DFT results

compound	symmetry	functional	remark	result
rhombohedral AlGa$_2$N$_4$Y	R3m	r2SCAN	doubtful	directionally averaged hole effective mass (harmonic mean) 0.581 m_0
trigonal Al$_3$As$_2$Sb	P3m1	PBEsol	-	directionally averaged hole effective mass (harmonic mean) 0.225 m_0; G$_H$ 34.81 GPa; Hill Young's modulus E$_H$ 88.44 GPa; C$_{11}$ 116.4 GPa; C$_{12}$ 40.15 GPa